Within r²SCAN+rVV10, C10H2Cl4F3NO2 in P-1 is found to have a ΔHf of -0.55 eV atom⁻¹.

rhombohedral Cu3Cr4S8 (copper chromium sulfide) in R3m was studied in r2SCAN, where its ΔHf equals -0.80 eV atom⁻¹.

hexagonal intermetallic Ga2Sn in P63/mmc was studied in r2SCAN, where its ΔHf equals 0.21 eV atom⁻¹.

Within r2SCAN, monoclinic NiGeAs4 in P21/c is found to have a ΔHf of -0.07 eV atom⁻¹.

Within r²SCAN+rVV10, NbRuTe2 in P21/c is found to have a ΔHf of -0.36 eV atom⁻¹.

monoclinic Y2Sc3Se6 (yttrium scandium selenide) in C2/m was studied in r2SCAN, where its ΔHf equals -2.02 eV atom⁻¹.

Within r2SCAN, hexagonal Mn3Al9Ge (manganese aluminum germanide) in P63/mmc is found to have a ΔHf of -0.17 eV atom⁻¹.

tetragonal intermetallic TiTcGa in I4mm was studied in r2SCAN, where its ΔHf equals -0.58 eV atom⁻¹.

Within r²SCAN+U, hexagonal Ba3Fe2TiO9 (barium iron titanium oxide) in P63mc is found to have a ΔHf of -2.60 eV atom⁻¹.

monoclinic Au3Sn2Sb (gold tin antimonide) in C2/c was studied in r2SCAN, where its ΔHf equals -0.05 eV atom⁻¹.

Within r²SCAN+rVV10, triclinic C10H14CoN8O2 in P-1 is found to have a ΔHf of -0.13 eV atom⁻¹.

Within r²SCAN+rVV10, monoclinic Cs3RbAg2P2 (cesium rubidium silver phosphide) in Pm is found to have a ΔHf of -0.43 eV atom⁻¹.

cubic intermetallic V3Al in Pm-3n was studied in r2SCAN, where its ΔHf equals -0.18 eV atom⁻¹.

NaLi2Sb3S6 in C2/m was studied in r2SCAN, where its ΔHf equals -0.73 eV atom⁻¹.

Within r2SCAN, Mg2Pd3In2 in R-3m is found to have a ΔHf of -0.60 eV atom⁻¹.

Within r2SCAN, orthorhombic intermetallic HfZr3Ir2 in Pmc21 is found to have a ΔHf of -0.76 eV atom⁻¹.

Within r2SCAN, orthorhombic intermetallic Mg6Cu2Al in Immm is found to have a ΔHf of -0.05 eV atom⁻¹.

Within r2SCAN, orthorhombic Y3MgRuIr2Zn2 in Amm2 is found to have a ΔHf of -0.59 eV atom⁻¹.

Within r2SCAN, Y4Rh3Zn in P4/mmm is found to have a ΔHf of -0.73 eV atom⁻¹.

Within r²SCAN+rVV10, cubic Fr2NaTbBr6 (francium sodium terbium bromide) in Fm-3m is found to have a ΔHf of -2.09 eV atom⁻¹.

Within r2SCAN, orthorhombic intermetallic TiNb5 in Cmmm is found to have a ΔHf of 0.03 eV atom⁻¹.

triclinic intermetallic FeRhIr3 in P-1 was studied in r2SCAN, where its ΔHf equals -0.04 eV atom⁻¹.

Within r²SCAN+rVV10, K2NaInBr6 in P21/c is found to have a ΔHf of -1.58 eV atom⁻¹.

Within r2SCAN, tetragonal Y2Rh5P2 (yttrium rhodium phosphide) in P4/mmm is found to have a ΔHf of -1.07 eV atom⁻¹.

cubic V6RuGe (vanadium ruthenium germanide) in Pm-3 was studied in r2SCAN, where its ΔHf equals -0.33 eV atom⁻¹.

Within r²SCAN+U, MgCr2O2(PO4)2 in P-1 is found to have a ΔHf of -2.38 eV atom⁻¹.

Within r²SCAN+rVV10, SrY4Se6 in Cmcm is found to have a ΔHf of -2.19 eV atom⁻¹.

orthorhombic intermetallic PdZn5 in Cmmm was studied in r2SCAN, where its ΔHf equals -0.24 eV atom⁻¹.

Within r2SCAN, NaMgBeF5 in C2/c is found to have a ΔHf of -3.53 eV atom⁻¹.

Within r2SCAN, Sr2IrZn2 in C2/m is found to have a ΔHf of -0.30 eV atom⁻¹.

tetragonal Rh4Cu3Sb (rhodium copper antimonide) in I4/mmm was studied in r2SCAN, where its ΔHf equals -0.12 eV atom⁻¹.

Within r2SCAN, monoclinic Fe2PS3 in Pm is found to have a ΔHf of -0.48 eV atom⁻¹.